Calculated properties

compound & functional & remark & reaction energy with each species adsorbed separately [eV] \\
\hline
CHOH(a) → COH(a) + H(a) on the W(110) facet & RPBE//rev-vdW-DF2 & not checked against measurements & -1.00 \\
the reaction Mo(NH)(CO)* → MoN(CO)* + H* on Mo/N-terminated β-Mo2N(001) & r²SCAN+rVV10//rev-vdW-DF2 & this method puts whole depositions too far uphill & 0.38 \\